Computed values

Formula, Symmetry, Method, Remark, Incompressibility [GPa]
Be6S5O, P31m, rVV10, -, 104
LiMgP, R-3m, PET-OMAD-S (machine-learned potential), -, 47
TiAuIn2, P4/mmm, HSE06 hybrid DFT, -, 109
cubic antiperovskite Sr3SiO, Pm-3m, GGA-PBEsol, -, 52
Ir2Cu5, C2/m, GGA-PBEsol, -, 214
Ba2SrCu6Ga3, C2/m, GGA-PBEsol, -, 58
Cd3BeS2Se2, R3m, PET-OMat-S (machine-learned potential), -, 53
Mg2Hg2Se3S, Pm, PET-OMAD-S (machine-learned potential), -, 49
Si5C3Ge2, Imm2, r2SCAN meta-GGA, doubtful: it relaxed to a cell whose proportions differ from the given one's by over 8%, 134
Ga3Sb3Te4Se2, P-1, PET-OMAD-S (machine-learned potential), -, 46
La3CoAl3Si2, P-62m, PET-OMat-S (machine-learned potential), -, 75
Na2BaSnBr6, R3, GGA-PBEsol, -, 17
Ca4AlAs, P4/mmm, GGA-PBEsol, -, 33
BaTa2S6, P-31m, GGA-PBEsol, -, 39
Sc2Zn3Al, Cm, PET-OMAD-S (machine-learned potential), -, 80
ZrPd2Cd, Fm-3m, r2SCAN meta-GGA, -, 147
BeCdGeS2O2, C2, GGA-PBEsol, -, 68
RbLiTeI6, P312, PBEsol+D3, doubtful: it relaxed to a cell whose proportions differ from the given one's by over 8%, 15
La4Zn4As3P, Imm2, PET-OMat-S (machine-learned potential), -, 70
LaPdGaAl2, Imm2, GGA-PBEsol, -, 92
MgY2Ag, Fm-3m, GGA-PBEsol, -, 57
Nb4CN2, I-4m2, PET-MAD-S 1.6 (machine-learned potential), -, 238
BaPdCuGa, R3m, GGA-PBEsol, -, 58
PdCuO2, R-3m, PET-OMat-S (machine-learned potential), -, 152
YIn2Al, P4/mmm, GGA-PBEsol, -, 67
Zr3Co4Zn, R-3m, GGA-PBEsol, -, 161
ScMn2Si2, I4/mmm, MACE-MPA-0 (machine-learned potential), -, 114
Hg2SnGeAs4, I-4, GGA-PBEsol, -, 58
Cs2SnCl4I2, I4/mmm, GGA-PBEsol, -, 11
MgAuIn, F-43m, GGA-PBEsol, -, 74
SnSiC, P-3m1, r2SCAN meta-GGA, -, 101
Ca2PdH4, I4/mmm, PET-MAD-S 1.6 (machine-learned potential), -, 47